WC gives ErPdAs in F-43m a net magnetic moment μ of 0.91 μB/atom. HSE06 hybrid DFT predicts that SrYAgSe3 in Cmcm (+1% biaxial strain in the (100) plane) has a calculated electronic band gap of 2.23 eV. DFT (PBEsol) predicts that Al2Ta4CN in P-31m, No. 162 has a DOS near E_F (about ±0.4 eV) of 0.379 states/eV per atom. r2SCAN0+SOC predicts that HgMgCd4Se4Te2 in Pmm2, No. 25 (at 1.5 GPa) has a volume per atom of 29.3 Å3/atom. r2SCAN meta-GGA gives Lu6As2Sb3Bi in C2/m, No. 12 a heat of formation of -1.30 eV per atom. r2SCAN meta-GGA gives VTaTi2Ge2 in Immm, No. 71 a K_0 of 160 GPa. r2SCAN+D3(BJ)-ATM predicts that TaTi5C4 in P3m1 has a volume per atom of 12.3 Å3/atom. vdW-DF-C09 predicts that NiPt3 in P4/mmm, No. 123 (+1.6% uniaxial strain along [001], other dimensions held) has a net magnetic moment μ of 0.33 μB/atom.